crystal & space group & case & functional & remark & result \\
\hline
tantalum hemicarbide & P-3m1, No. 164 & substitutional platinum impurity at the carbon site, rich limits from the elemental reference phases or the onset of spontaneous vacancy formation, neglecting secondary compound phases & PBEsol on r2SCAN geometries & not checked against measurements & defect formation energy of dissolved Pt, Ta-rich chemical potentials, bulk Pt reference 4.37 eV; defect formation energy of dissolved Pt, C-rich chemical potentials, bulk Pt reference 6.37 eV \\
θ-aluminum oxide & - & substitutional magnesium impurity at the aluminum site, charge +1, spin 1, on the Al site with 6 O at a mean 1.93 Å, about Cs symmetry, nucleus: Al with 6 O at 1.87 to 1.97 Å, 1.97 Å from the atom with the most spin, mean of 2 alike & PBEsol on HSE06 geometries & - & quadrupole coupling constant CQ(²⁷Al) 2.88 MHz; local spin population from Voronoi analysis -0.004 electrons \\
the aqueous cleavage of the Si-H bond of Si(SiH3)2F-H (a cluster model of silicon) by NH2O⁻ & - & 3 further explicit waters, etchant at 1 mol/L, associative path & r2SCAN-D4/SMD//B3LYP-D4 & this method missed its lab check & overall free-energy barrier ΔG‡ (25 °C, largest climb from the reactants or any earlier minimum, even an off-pathway one) 64.9 kJ mol⁻¹; log10 of the reaction rate per bond in 1/s from the Eyring equation at 25 °C with 1 M etchant 1.4 \\
an extra Ru atom in amorphous La2Hf2O7 & - & charge 0, mean over cells' lowest sites & PBEsol on r2SCAN geometries & not checked against measurements; a learned potential made the glass & solution energy relative to bulk Ru 2.76 eV; solution energy (atomic Ru reference) -5.01 eV \\
clean TiN(100) surface & - & N atom (bonded to 2 C and Hf, and to Ti of the surface; one of 3 alike) of intact adsorbed Hf(NEtMe)4, adsorption density 0.56 nm⁻² & r2SCAN on r2SCAN+rVV10 geometries & - & ground-state Bader charge of N -1.28 e; spread of initial-state N 1s binding-energy shifts over like sites (maximum minus minimum) 0.25 eV \\
the gas-phase dissociation Pt(OH)(hfac)⁻ → Pt(OH) + hfac⁻ & - & hfac: hexafluoroacetylacetonato & ωB97M-V//ωB97X-D3(BJ) & not checked against measurements & fragmentation energy at 0 K 2.12 eV \\
osmium monosilicide & Pm-3m, No. 221 & free-standing [111] nanowire (d = 0.56 nm), 10 atoms per unit cell, composition Os5Si5, T = 300 K, transport along the wire axis & PBEsol on rescaled r2SCAN geometries & not checked against measurements; partly reconstructed from the ideal cut; its moments gain little, and may vanish with more k-points & ballistic quantum conductance at ΔEF = -0.2 eV 3.33 G₀; ballistic quantum conductance at ΔEF = -0.1 eV 2.61 G₀; ballistic quantum conductance at ΔEF = +0.1 eV 2.13 G₀; ballistic quantum conductance at ΔEF = +0.2 eV 2.45 G₀ \\
CHCCCHO* + O* -> CHCCCO* + OH* on Ir (100) & - & - & harmonic transition-state theory on RPBE//rev-vdW-DF2 & - & log10 of the site-normalized forward rate constant in s⁻¹ at unit coverages, 200 °C 6.4; log10 of the site-normalized forward rate constant in s⁻¹ at unit coverages, 300 °C 7.7; log10 of the site-normalized forward rate constant in s⁻¹ at unit coverages, 400 °C 8.7; log10 of the reverse rate constant in s⁻¹ at 300 °C, per site at unit coverages 2.7 \\